Calculated properties

TASK on r²SCAN geometries predicts that InAlP2 (P-4m2) with Se replacing 6.25% of the P atoms, i.e. 1.4×10²¹ Se atoms per cm³ (atomically ordered alloy, neutral dopants on a regular lattice, r2SCAN cell of the dopant-free crystal, SOC off) (remark: not checked against measurements) has a shift of the valence band maximum on doping, referenced to the host atomic cores of -0.110 eV, a retained spectral weight at the valence band maximum (VBM) of 97 %, a projection of the VBM state onto Se of 2.8 %, a doping-induced conduction band edge shift (aligned at the host cores) of -0.124 eV, a Bloch spectral weight of the CB edge of 92 % and a Se share of the CB edge of 3.1 %.
r2SCAN meta-GGA predicts that SiGe (F-43m) with S on 3.12% of the Si sites (7.3×10²⁰ cm⁻³) (ordered alloy, periodic array of neutral dopants, at the undoped r2SCAN lattice, site symmetry -43m, no spin-orbit coupling) (remark: not checked against measurements; another form is close in energy, and other methods may prefer it; its carriers are neither clearly free nor bound) has a shift of the valence band maximum on doping, referenced to the host atomic cores of -0.103 eV, a retained spectral weight at the valence band maximum (VBM) of 95 % and a projection of the VBM state onto S of 1.9 %.
HSE06 on r²SCAN geometries gives GaSb (F-43m) with a substitutional germanium concentration of 1.1×10²¹ cm⁻³ (6.25% of the antimony sublattice) (neutral dopants in a periodic supercell, lattice constants fixed at the undoped r2SCAN+rVV10 values, without SOC) (remark: not checked against measurements) a shift of the valence band maximum on doping, referenced to the host atomic cores of 0.119 eV, a retained spectral weight at the valence band maximum (VBM) of 99 %, a projection of the VBM state onto Ge of 4.0 %, a doping-induced conduction band edge shift (aligned at the host cores) of 0.026 eV, a Bloch spectral weight of the CB edge of 99 % and a Ge share of the CB edge of 3.3 %.
TASK on r²SCAN geometries predicts that InSb (F-43m) with Tl replacing 3.12% of the In atoms (4.5×10²⁰ cm⁻³) (neutral dopants in a periodic supercell, lattice constants fixed at the undoped r2SCAN+rVV10 values, without SOC) (remark: not checked against measurements) has a shift of the valence band maximum on doping, referenced to the host atomic cores of 0.014 eV, a retained spectral weight at the valence band maximum (VBM) of 100 %, a projection of the VBM state onto Tl of 0.7 %, a doping-induced conduction band edge shift (aligned at the host cores) of -0.062 eV, a Bloch spectral weight of the CB edge of 97 % and a Tl share of the CB edge of 3.7 %.